Formula, Space group, System, Theory, Remark, Result
BaZrSb6, C2/m, +1.2% biaxial strain in the (001) plane, GGA-PBE, -, lattice constant a 15.46 Å; lattice constant b 4.357 Å; lattice constant c 9.576 Å; density 6.086 g/cm³; mean distance to the nearest neighbour 2.986 Å; shortest distance from Sb to its first shell of neighbours 2.872 Å
Ag₆GdGe₄, Amm2, -, PBE+U, -, lattice constant a 4.238 Å; lattice constant b 7.648 Å; lattice constant c 13.27 Å
TaSiCSn, Pmm2, at 2.5 GPa, r²SCAN, -, lattice constant a 2.960 Å; lattice constant b 3.076 Å; lattice constant c 7.279 Å; density 8.514 g/cm³; mean distance to the nearest neighbour 2.125 Å; shortest distance from Ta to its first shell of neighbours 2.686 Å
TiZrGe₂, R3̄m, +1.6% uniaxial strain along [0001], GGA-PBE, -, lattice constant a 3.789 Å; lattice constant c 18.39 Å; density 6.193 g/cm³; mean distance to the nearest neighbour 2.642 Å; shortest distance from Ti to its first shell of neighbours 2.612 Å; longest distance from Ti to its first shell of neighbours 2.612 Å
Mn3Al, I4/mmm, -2% biaxial strain in the (001) plane, GGA-PBEsol, -, lattice constant a 3.677 Å; lattice constant c 7.012 Å; density 6.720 g/cm³; mean distance to the nearest neighbour 2.540 Å; shortest distance from Al to its first shell of neighbours 2.540 Å; longest distance from Al to its first shell of neighbours 2.600 Å
Al₃NiRu, I4mm, +2% biaxial strain in the (110) plane, GGA-PBE, -, lattice constant a 3.097 Å; lattice constant c 14.33 Å; density 5.817 g/cm³; mean distance to the nearest neighbour 2.517 Å; shortest distance from Ru to its first shell of neighbours 2.512 Å; longest distance from Ru to its first shell of neighbours 3.097 Å
Sn₂CoMnO₆, R3, -1.5% biaxial strain in the (0001) plane, GGA-PBE, not the ground state, lattice constant a 5.308 Å; lattice constant c 14.47 Å; density 6.312 g/cm³; mean distance to the nearest neighbour 2.052 Å; shortest distance from O to its first shell of neighbours 2.037 Å; longest distance from O to its first shell of neighbours 2.353 Å
CoNiSi4, P4/mmm, at 3 GPa, GGA-PBEsol, -, lattice constant a 3.754 Å; lattice constant c 5.298 Å; density 5.114 g/cm³; mean distance to the nearest neighbour 2.289 Å; shortest distance from Co to its first shell of neighbours 2.285 Å; longest distance from Co to its first shell of neighbours 2.285 Å